Calculated properties

formula & space group & functional & result \\
\hline
GeRhTe4 & Cmc2_1, #36 & r2SCAN+rVV10 & 4d-projected electron count per Rh site in the occupied bands 8.3; centre of gravity of the occupied Rh 4d states with respect to the Fermi energy -2.75 eV; 4s-projected electron count per Ge site in the occupied bands 1.6; centre of gravity of the occupied Ge 4s states with respect to the Fermi energy -8.56 eV; 4p-projected electron count per Ge site in the occupied bands 2.4; 5s-projected electron count per Te site in the occupied bands 1.9 \\
Tl2AgNp2Se6 & P-1 & r2SCAN+rVV10 & 6s-projected electron count per Tl site in the occupied bands 1.9; centre of gravity of the occupied Tl 6s states with respect to the Fermi energy -4.32 eV; 6p-projected electron count per Tl site in the occupied bands 1.0; 4d-projected electron count per Ag site in the occupied bands 9.7; centre of gravity of the occupied Ag 4d states with respect to the Fermi energy -3.75 eV; 6d-projected electron count per Np site in the occupied bands 2.3 \\
Ba6Cu11F34 & P-1 & r2SCAN+U & 5p-projected electron count per Ba site in the occupied bands 6.0; DOS-weighted average of E − E_VBM over occupied Ba 5p states -9.84 eV; 3d-projected electron count per Cu site in the occupied bands 9.1; DOS-weighted average of E − E_VBM over occupied Cu 3d states -2.87 eV; 2p-projected electron count per F site in the occupied bands 5.8; DOS-weighted average of E − E_VBM over occupied F 2p states -2.91 eV \\
Ga2MgPt4Sc & P4/mmm, #123 & DFT-r2SCAN & 3d-projected electron count per Sc site in the occupied bands 1.9; centre of gravity of the occupied Sc 3d states with respect to the Fermi energy -3.32 eV; 5d-projected electron count per Pt site in the occupied bands 9.1; centre of gravity of the occupied Pt 5d states with respect to the Fermi energy -3.75 eV; 4s-projected electron count per Ga site in the occupied bands 1.3; centre of gravity of the occupied Ga 4s states with respect to the Fermi energy -7.46 eV \\
FeMo2Pt & P4/mmm, #123 & DFT-r2SCAN & 4d-projected electron count per Mo site in the occupied bands 5.3; centre of gravity of the occupied Mo 4d states with respect to the Fermi energy -2.68 eV; 3d-projected electron count per Fe site in the occupied bands 6.7; centre of gravity of the occupied Fe 3d states with respect to the Fermi energy -2.33 eV; 5d-projected electron count per Pt site in the occupied bands 8.8; centre of gravity of the occupied Pt 5d states with respect to the Fermi energy -4.12 eV \\
KPuS2 & R-3m, #166 & r2SCAN+rVV10 & 3p-projected electron count per K site in the occupied bands 6.0; DOS-weighted average of E − E_VBM over occupied K 3p states -14.46 eV; 6d-projected electron count per Pu site in the occupied bands 2.0; 5f-projected electron count per Pu site in the occupied bands 5.3; DOS-weighted average of E − E_VBM over occupied Pu 5f states -1.03 eV; 3p-projected electron count per S site in the occupied bands 4.7 \\
Ni3O4 & Fd-3m, #227 & r2SCAN+U & 3d-projected electron count per Ni site in the occupied bands 8.1; centre of gravity of the occupied Ni 3d states with respect to the Fermi energy -3.72 eV; 2p-projected electron count per O site in the occupied bands 5.1; centre of gravity of the occupied O 2p states with respect to the Fermi energy -3.96 eV \\
SnMo5O8 & P21/c & r2SCAN+U & 2p-projected electron count per O site in the occupied bands 4.9; DOS-weighted average of E − E_VBM over occupied O 2p states -4.35 eV \\
AgBaFTe & P4/nmm, #129 & r2SCAN+rVV10 & 4d-projected electron count per Ag site in the occupied bands 9.9; DOS-weighted average of E − E_VBM over occupied Ag 4d states -4.01 eV; 5p-projected electron count per Ba site in the occupied bands 6.0; DOS-weighted average of E − E_VBM over occupied Ba 5p states -12.97 eV; 5s-projected electron count per Te site in the occupied bands 1.8; DOS-weighted average of E − E_VBM over occupied Te 5s states -10.85 eV \\
Li3Sc2Se6Tb & C2/m, #12 & DFT-r2SCAN & 5d-projected electron count per Tb site in the occupied bands 1.9; 3d-projected electron count per Sc site in the occupied bands 1.6; 4p-projected electron count per Se site in the occupied bands 4.9; DOS-weighted average of E − E_VBM over occupied Se 4p states -2.05 eV \\
AlAuCa & P-62m, #189 & DFT-r2SCAN & 5d-projected electron count per Au site in the occupied bands 9.7; centre of gravity of the occupied Au 5d states with respect to the Fermi energy -5.23 eV; 3p-projected electron count per Al site in the occupied bands 2.7; centre of gravity of the occupied Al 3p states with respect to the Fermi energy -2.76 eV \\
FeI4Rb2 & P2_1, #4 & r2SCAN+U+rVV10 & 4p-projected electron count per Rb site in the occupied bands 6.0; DOS-weighted average of E − E_VBM over occupied Rb 4p states -10.13 eV; 3d-projected electron count per Fe site in the occupied bands 6.3; DOS-weighted average of E − E_VBM over occupied Fe 3d states -3.84 eV; 5p-projected electron count per I site in the occupied bands 5.6; DOS-weighted average of E − E_VBM over occupied I 5p states -1.36 eV \\
Cd2Cs2STe2 & C2/m, #12 & r2SCAN+rVV10 & 5p-projected electron count per Cs site in the occupied bands 6.0; DOS-weighted average of E − E_VBM over occupied Cs 5p states -8.07 eV; 4d-projected electron count per Cd site in the occupied bands 10; DOS-weighted average of E − E_VBM over occupied Cd 4d states -8.09 eV; 5s-projected electron count per Te site in the occupied bands 1.9; DOS-weighted average of E − E_VBM over occupied Te 5s states -10.27 eV \\
Co7NiSi16 & Fm-3m, #225 & DFT-r2SCAN & 3d-projected electron count per Co site in the occupied bands 8.1; centre of gravity of the occupied Co 3d states with respect to the Fermi energy -2.31 eV; 3d-projected electron count per Ni site in the occupied bands 8.9; centre of gravity of the occupied Ni 3d states with respect to the Fermi energy -3.21 eV; 3p-projected electron count per Si site in the occupied bands 2.8; centre of gravity of the occupied Si 3p states with respect to the Fermi energy -4.65 eV \\
Ti4Nb2In & C2/m & DFT-r2SCAN & 3d-projected electron count per Ti site in the occupied bands 2.9; centre of gravity of the occupied Ti 3d states with respect to the Fermi energy -1.27 eV; 4d-projected electron count per Nb site in the occupied bands 4.4; centre of gravity of the occupied Nb 4d states with respect to the Fermi energy -1.62 eV; 5s-projected electron count per In site in the occupied bands 1.1; centre of gravity of the occupied In 5s states with respect to the Fermi energy -6.34 eV \\
Al4La2Pd3Pt & P-4m2, #115 & DFT-r2SCAN & 5d-projected electron count per Pt site in the occupied bands 9.0; centre of gravity of the occupied Pt 5d states with respect to the Fermi energy -3.79 eV; 3p-projected electron count per Al site in the occupied bands 2.0; centre of gravity of the occupied Al 3p states with respect to the Fermi energy -2.77 eV \\